Calculated properties

GAM gives the SnVO4(110) surface [I41md, no. 109] (t_film = 6.9 Å) a workfunction of 5.34 eV.
HISS gives a (10-10) film of WTi2O6 (about 13 Å thick (on the ordered crystal's own axes), with V for the outermost Ti) (remark: doubtful: this k-mesh is coarse for a metal) a workfunction of 3.72 eV.
HSEsol predicts that the Sc5CO5(100) surface [C2/m, no. 12] (t_film = 14.2 Å) has a workfunction of 2.00 eV.
GGA-PBEsol predicts that the Ti5Se4(101) surface [I4/m, no. 87] (t_film = 6.5 Å) has a workfunction of 3.57 eV.